We ran r2SCAN+U on BaSrCoF$_6$ (P$\bar{3}$1c) and found that its 5p orbital population per Ba atom (occupied states) is 5.9, its VBM-referenced center of mass of the occupied Ba 5p partial DOS is -10.80 eV, its 3d orbital population per Co atom (occupied states) is 7.1, its VBM-referenced center of mass of the occupied Co 3d partial DOS is -2.07 eV, its 2p orbital population per F atom (occupied states) is 5.8 and its VBM-referenced center of mass of the occupied F 2p partial DOS is -3.41 eV.